{"formula": "Hf(OiPr)4 adsorbed on amorphous SiO2 with 4.1 OH per nm²", "case": "coverage 0.34 per nm², reacted: split into HfC9H21O3 (on O) and C3H7O (on Si), 1 Hf-O bond opened", "xc": "RPBE-D3//r2SCAN+rVV10", "remark": "the same calculation in r2SCAN+rVV10 missed its lab check; one small patch, and a learned potential made the glass; counts from the monomer, though the vapour can be largely dimers; the surface is metastable, as it has a lower form; other products may be lower", "E_ads for reactive adsorption from the gas phase (negative if exothermic) [eV]": -1.45}
{"formula": "hexafluoroacetylacetone (enol) adsorbed on Si0.5Ge0.5(100), with OH on each dimer's Si and H on its Ge, on alternate sides of the row", "case": "coverage 0.82 per nm², reacted: 1 of its O on 1 Si, 1 of its C on 1 Ge, inserted into a surface bond, and in the surface 1 Ge-Si bond opened", "xc": "HSE06-D3//r2SCAN+rVV10", "remark": "not checked against measurements; one random arrangement of the alloy; other products may be lower", "E_ads for reactive adsorption from the gas phase (negative if exothermic) [eV]": -1.29}
{"formula": "ClF3 adsorbed on F-terminated Si(100)-(2×1) with one F per dimer atom", "case": "coverage 0.85 per nm², reacted: split into Cl (on Si) and 3 × F (on Si), 3 Cl-F bonds opened", "xc": "rev-vdW-DF2//r2SCAN+rVV10", "remark": "not checked against measurements; other products may be lower", "E_ads for reactive adsorption from the gas phase (negative if exothermic) [eV]": -10.70}
{"formula": "adsorbed TiCl4 on a bare monoclinic HfO2 (001) surface", "case": "coverage 0.95 per nm², reacted: split into TiCl3 (on Hf and O) and Cl (on Hf), 1 Ti-Cl bond opened", "xc": "rev-vdW-DF2//r2SCAN+rVV10", "remark": "not checked against measurements; the surface is metastable, as it has a lower form; other products may be lower", "E_ads for reactive adsorption from the gas phase (negative if exothermic) [eV]": -3.44}
{"formula": "HCl adsorbate on a hydroxylated α-Al2O3(0001) surface with a bridging OH coverage of 15.3 per nm²", "case": "coverage 0.73 per nm², reacted: split into Cl (unbound) and H (on O), 1 Cl-H bond opened", "xc": "RPBE-D3//r2SCAN+rVV10", "remark": "not checked against measurements; other products may be lower", "E_ads for reactive adsorption from the gas phase (negative if exothermic) [eV]": -0.96}
{"formula": "SiCl4 adsorbed on bare anatase TiO2(101)", "case": "coverage 0.86 per nm², reacted: split into SiCl3 (on O and Ti) and Cl (on Ti), 1 Si-Cl bond opened", "xc": "RPBE-D3//r2SCAN+rVV10", "remark": "not checked against measurements; other products may be lower", "E_ads for reactive adsorption from the gas phase (negative if exothermic) [eV]": -1.16}
{"formula": "Si(nPr)Cl3 adsorbed on bare RuO2(110)", "case": "coverage 0.85 per nm², reacted: split into SiC3H7Cl2 (on O and Ru) and Cl (on Ru), 1 Si-Cl bond opened", "xc": "vdW-DF2", "remark": "the same calculation in r2SCAN+rVV10 missed its lab check; other products may be lower", "E_ads for reactive adsorption from the gas phase (negative if exothermic) [eV]": -2.70}
{"formula": "hexafluorobutadiene adsorbed on bare β-Ga2O3(010)", "case": "coverage 0.73 per nm², reacted: split into F (on Ga) and C4F5 (on Ga and O), 1 C-F bond opened", "xc": "rev-vdW-DF2//r2SCAN+rVV10", "remark": "not checked against measurements; the surface is metastable, as it has a lower form; other products may be lower", "E_ads for reactive adsorption from the gas phase (negative if exothermic) [eV]": -3.36}
{"formula": "AlMe2(OiPr) adsorbed on bare Ta(110)", "case": "coverage 0.81 per nm², reacted: split into AlC5H12O (on Ta) and H (on Ta), 1 C-H bond opened", "xc": "r2SCAN+rVV10", "remark": "this method missed its lab check; counts from the monomer, though the vapour can be largely dimers; other products may be lower", "E_ads for reactive adsorption from the gas phase (negative if exothermic) [eV]": -4.61}
{"formula": "GaCl3 adsorbed on Ru(0001), with a quarter layer of O in hcp hollows (2×2)", "case": "coverage 0.99 per nm², reacted: split into GaCl (on Ru) and 2 × Cl (on Ru), 2 Ga-Cl bonds opened", "xc": "r2SCAN+rVV10", "remark": "not checked against measurements; counts from the monomer, though the vapour can be largely dimers; other products may be lower", "E_ads for reactive adsorption from the gas phase (negative if exothermic) [eV]": -2.76}